* Cs$_2$Ga$_2$O(BO$_3$)$_2$ in C222$_1$, #20, temperature: 1200: PET-MAD corrected by r2SCAN, by classical dynamics mean linear thermal expansion from 300 K to 1200 K in dynamics under a potential corrected by DFT 16.2 10⁻⁶/K
* BaCdTe2 in I4/mcm: r2SCAN+rVV10 shear modulus 23 GPa, Young's modulus 58 GPa
* Zn$_8$B$_{12}$O$_{25}$ in Cm, #8: r2SCAN+rVV10 shear modulus 85 GPa, Young's modulus 215 GPa
* Dy$_2$Hf$_2$O$_7$ pyrochlore, (331) facet: r²SCAN surface energy 1.31 J/m2